At the RPBE level, the substitutionally Sc-doped Σ5 (210)[001] symmetric tilt GB in fcc Cu (GB area per Sc atom 0.14 nm², pulled perpendicular to the GB at 0 K with Poisson contraction suppressed, GBs spaced 12 Å apart in a 30-site bicrystal of minimum transverse size 3.6 Å) (remark: not checked against measurements; the boundary with Sc gave way in part first, so it may depend much on the loading steps) shows a segregation-induced change in ideal GB tensile strength relative to the clean GB of -28.5 %.